First-principles data

MgAg (space group R-3m) (biaxially strained by -3% in the (0001) plane) was studied in SevenNet-l3i5 (machine-learned potential), where its energy relative to the unstrained cell equals 9.175 meV/atom and its mean in-plane stress, positive in tension equals -2.744 GPa.
Within DFT-PBEsol, a sheet of CuSnO2 (under an in-plane biaxial strain of +1.5%) is found to have an energy relative to the unstrained cell of 5.183 meV/atom and a mean in-plane stress, positive in tension of 1.484 N/m.
SiGe (space group Pmma) (under uniaxial strain of +2.4% in the [001] direction) was studied in hybrid DFT (HSE06) (remark: doubtful: it includes the strain energy of another functional's geometry), where its energy relative to the unstrained cell equals 10.02 meV/atom.
Within DFT (r2SCAN), Ti2IrNiSi2 (space group P21/m) (+1.5% uniaxial strain along [001]) is found to have an energy relative to the unstrained cell of 2.190 meV/atom and a uniaxial stress, positive in tension of 3.704 GPa.
Ga3AlPSb3 (space group Cm) (+2.4% shear strain between [100] and [010]) was studied in PET-OMat-S (machine-learned potential), where its energy relative to the unstrained cell equals 1.182 meV/atom and its shear stress equals 0.579 GPa.
Within DFT-PBE, T′-La4Ni3O8 (biaxially strained by +1% in the (100) plane) is found to have an energy relative to the unstrained cell of 1.897 meV/atom and a mean in-plane stress, positive in tension of 2.300 GPa.
TiV4Mo (space group F-43m) (under uniaxial strain of -0.8% in the [001] direction) was studied in CHGNet 0.3.0 (machine-learned potential), where its energy relative to the unstrained cell equals 0.231 meV/atom and its uniaxial stress, positive in tension equals -0.610 GPa.
Sn3Pb3Si2 (space group P3m1) (+2% strain along the [1-100] axis, no transverse cell relaxation) was studied in DFT-PBE, where its energy relative to the unstrained cell equals 2.673 meV/atom and its uniaxial stress, positive in tension equals 1.138 GPa.
Within DFT-PBEsol, SiC (space group P3m1) (biaxially strained by -1.5% in the (0001) plane) is found to have an energy relative to the unstrained cell of 9.248 meV/atom and a mean in-plane stress, positive in tension of -9.545 GPa.
Within SevenNet-0 (machine-learned potential), Ga3AlP4 (space group Pmm2) (+3.38% shear strain between [100] and [010]) is found to have an energy relative to the unstrained cell of 1.610 meV/atom and a shear stress of 0.740 GPa.
Within DFT-PBE, wurtzite CuI (space group P63mc) (+1% uniaxial strain along [0001]) is found to have an energy relative to the unstrained cell of 0.460 meV/atom and a uniaxial stress, positive in tension of 0.598 GPa.
Within MACE-MPA-0 (machine-learned potential), TaNbCN (space group P-6) (+1.5% biaxial strain in the (11-20) plane, other dimensions held) is found to have an energy relative to the unstrained cell of 9.694 meV/atom and a mean in-plane stress, positive in tension of 8.366 GPa.
GeSi7 (space group Pmm2) (applied [100]–[010] shear of +4.5%) was studied in DFT-PBEsol, where its energy relative to the unstrained cell equals 5.944 meV/atom and its shear stress equals 2.080 GPa.
BiSb3Se4Te2 (space group Pm) (+3% (001) biaxial strain, out-of-plane dimension fixed) was studied in PBE+D3, where its energy relative to the unstrained cell equals 15.90 meV/atom and its mean in-plane stress, positive in tension equals 2.604 GPa.
Tl2SnCl6 (space group Fm-3m) (+1.6% (110) biaxial strain, out-of-plane dimension fixed) was studied in PET-MAD-S 1.6 (machine-learned potential), where its energy relative to the unstrained cell equals 1.778 meV/atom and its mean in-plane stress, positive in tension equals 0.604 GPa.
Ba2ZrTiO6 (space group Amm2) (applied [010]–[100] shear of +1.12%) was studied in rigid-ion Morse (force field) (remark: doubtful), where its energy relative to the unstrained cell equals 0.550 meV/atom and its shear stress equals 1.136 GPa.